potassium cerium cobalt oxide (KCeCo<sub>2</sub>O<sub>6</sub>) (No. 123) was studied in MACE-MPA-0 (machine-learned potential), where its volume equals 11 Å³ per atom.
Within rVV10+U, yttrium scandium aluminum oxide (YScAl<sub>2</sub>O<sub>6</sub>) (No. 121) is found to have a m<sub>e</sub>* of 1.12 m_0.